DFT results

According to PBE, Sb substituting for S in Ag2S in Cmcm (1 in 8) has a lattice parameter a of 4.496 Å, a cell parameter along the b axis of 7.685 Å, a lattice parameter c of 8.094 Å, an average distance from the dopant site to its 5 nearest neighbors of 2.720 Å and a volume change per atom of 2.947 %.
According to PBE, a two-dimensional (2D) nanosheet of Sn2PtS4Se2 has a lattice parameter a of 3.728 Å, a cell parameter along the b axis of 19.23 Å and a thickness between the outermost atoms of 3.014 Å.